DFT results

transition-state theory on optB88-vdW//r2SCAN+rVV10 run on non-crystalline HfO2 with 6.7 surface OH groups per square nanometer, reaction O-H* + HfCp2Cl2 → O-Hf(C5H5)Cl2* + CpH (HfCp2Cl2 = dichlorobis(cyclopentadienyl)hafnium) at a full inhibitor layer of (dimethylamino)trimethylsilane (bound by SiMe3(NMe2) + H* → SiC3H9* + C2H7N; 2.5 per nm²), 1.19 nm² supercell, gas pressure 10 Pa (remark: not checked against measurements; from a constrained structure, not a true saddle; one patch of a glass that a learned potential made; with estimated vibrations) finished: log10 of the rate constant of the reaction from the adsorbed state in s⁻¹ (250 °C) = -15.2
transition-state theory on ωB97M-V//r2SCAN+rVV10 run on non-crystalline SiO2 with 4.1 surface OH groups per square nanometer, reaction [C11H19O2]* + Mo(CO)6 → [C11H19O2]Mo(CO)5* + CO at a full inhibitor layer of 2,2,6,6-tetramethyl-3,5-heptanedione (enol) (bound by Hthd + OH* → C11H19O2* + H2O; 1.4 per nm²), less one molecule per cell,, 1.45 nm² supercell, gas pressure 10 Pa (remark: not checked against measurements; from a constrained structure, not a true saddle; one patch of a glass that a learned potential made; the slab has a lower form; with estimated vibrations) finished: log10 of the rate constant of the reaction from the adsorbed state in s⁻¹ (250 °C) = -13.9
transition-state theory on rev-vdW-DF2//r2SCAN+rVV10 run on bare Ru(0001), reaction Hf(NMe2)4 → Hf(NMe2)3* + NMe2* (Hf(NMe2)4 = tetrakis(dimethylamido)hafnium) at a full inhibitor layer of HCOOH (bound by HCOOH → CHO2* + ½ H2; 7.6 per nm²), 1.57 nm² cell, gas at 10 Pa (remark: not checked against measurements; from a constrained structure, not a true saddle; the inhibitors move aside, over an unknown barrier; with estimated vibrations) finished: log10 of the rate constant of the reaction from the adsorbed state in s⁻¹ (250 °C) = -40.7
transition-state theory on optB88-vdW//r2SCAN+rVV10 run on bare TiN(100), reaction Mo(NtBu)2(NMe2)2 → Mo(NtBu)2(NMe2)* + NMe2* (Mo(NtBu)2(NMe2)2 = bis(tert-butylimido)bis(dimethylamido)molybdenum) at a full inhibitor layer of acetic acid (bound by AcOH → C2H3O2* + ½ H2; 5.6 per nm²), 1.78 nm² cell, gas at 10 Pa (remark: not checked against measurements; a higher saddle may lie on the way; a surface atom is drawn up, over an unknown barrier; from a constrained structure, not a true saddle; its electronic state is in doubt; the inhibitors move aside, over an unknown barrier; with estimated vibrations) finished: log10 of the rate constant of the reaction from the adsorbed state in s⁻¹ (250 °C) = -24.6
transition-state theory on optB88-vdW//r2SCAN+rVV10 run on a-Si3N4 with 4.3 NH2/nm² and 4.3 NH/nm², reaction Ru(chd)(CO)3 → Ru(chd)(CO)2* + CO (Ru(chd)(CO)3 = tricarbonyl(1,3-cyclohexadiene)ruthenium) at a full inhibitor layer of acetylacetone (enol) (bound by Hacac + NH2* → C5H7O2* + NH3; 3.4 per nm²), less one molecule per cell,, 1.16 nm² supercell, gas pressure 10 Pa (remark: not checked against measurements; a lower path may exist; from a constrained structure, not a true saddle; its edge-sharing tetrahedra may be unusually reactive; one patch of a glass that a learned potential made; the slab has a lower form; with estimated vibrations) finished: log10 of the rate constant of the reaction from the adsorbed state in s⁻¹ (250 °C) = -8.5
transition-state theory on ωB97M-V//r2SCAN+rVV10 run on non-crystalline Al2O3 with 7.2 surface OH groups per square nanometer, reaction [C4H12NSi]* + Mo(cht)(CO)3 → [C4H12NSi]Mo(cht)(CO)2* + CO (Mo(cht)(CO)3 = tricarbonyl(cycloheptatriene)molybdenum) at a full inhibitor layer of bis(dimethylamino)dimethylsilane (bound by SiMe2(NMe2)2 + H* → SiC4H12N* + C2H7N; 1.8 per nm²), less one molecule per cell,, 1.11 nm² supercell, gas pressure 10 Pa (remark: not checked against measurements; from a constrained structure, not a true saddle; one patch of a glass that a learned potential made; the constraint may raise the top; the slab has a lower form; with estimated vibrations) finished: log10 of the rate constant of the reaction from the adsorbed state in s⁻¹ (250 °C) = -2.6
transition-state theory on optB88-vdW//r2SCAN+rVV10 run on W(110) (clean surface), reaction Mo(cht)(CO)3 → C10H7MoO3* + H* (by C-H scission; Mo(cht)(CO)3 = tricarbonyl(cycloheptatriene)molybdenum) at a full inhibitor layer of acetic acid (bound by AcOH → C2H3O2* + ½ H2; 7.4 per nm²), 1.48 nm² supercell, gas pressure 10 Pa (remark: not checked against measurements; from a constrained structure, not a true saddle; the inhibitors move aside, over an unknown barrier; with estimated vibrations) finished: log10 of the rate constant of the reaction from the adsorbed state in s⁻¹ (250 °C) = -60.6